Computed values

vdW-DF-C09 predicts that IrV (No. 63) has a formation energy per atom of -0.55 eV/atom. HSEsol predicts that Na2CaGeCl6 (R3) (at 0.5 GPa) has a computed smallest direct gap of 4.995 eV.